Simulation summary

We ran r²SCAN on a neutral H interstitial (Hᵢ) in SrCeN₂ in R3̄m, no. 166 (28-atom cell) and found that its calculated largest E_g near the Fermi energy is 1.465 eV and its calculated electronic gap between occupied and empty levels is 0.000 eV.
When Nb substituting for Hf in Hf2Si in I4/mcm (1 in 16) is calculated with r2SCAN+D3(BJ)+SOC (remark: doubtful: it includes the strain energy of another functional's geometry), the substitution energy is 0.17 eV.
We ran r²SCAN on the (1 0 0) face of BaAu₂InSn in I4̄m2, no. 119 (9.3 Å film) (remark: doubtful) and found that its density of states within about 0.2 eV of the Fermi energy is 0.452 states/eV per atom.
We ran PET-OMat-S+D3(BJ) (machine-learned potential) on perovskite cesium calcium hydride and found that its atomic volume is 19.0 Å³ per atom.
We ran r2SCAN+SOC on neutral interstitial In (Inᵢ) in Pt₈In₂P in P4/mmm, no. 123 (33-atom cell) and found that its density of states within about 0.4 eV of the Fermi energy is 0.314 states/eV per atom.
We ran BEEF-vdW on a Mg substitutional on In (Mg_In) in Yb₃InC in Pm3̄m, no. 221 (1 in 8) and found that its substitution energy is 0.79 eV.
We ran rev-vdW-DF2 on Hf₂ZrTiN₄ in R3̄m, no. 166 and found that its density of states within about 0.2 eV of the Fermi energy is 0.338 states/eV per atom.
When the (1 0 0) face of Sr₂CuO₂ClI in I4mm, no. 107 (9.9 Å film) is calculated with HISS, the work function φ is 4.84 eV.